DFT results

According to PET-OMAD-S (machine-learned potential), Ga4 Si1 Sn3 in I-42m has a frequency of the lowest Γ-point optical mode (negative values denote imaginary frequencies) of 24.70 cm-1.